Calculated properties

Compound	Space group	Case	Method	Shortest distance between the two F atoms [Å]
Sc$_{15}$Mo$_3$N$_{16}$F$_2$	P-1, #2	dopants close together	r²SCAN	3.043
Hf$_9$Zr$_3$N$_5$F	P1, #1	pair in the far arrangement	r²SCAN	6.114
Na$_2$H$_6$N$_4$C$_4$O$_5$F	Cm, #8	dopants close together	PBEsol	2.693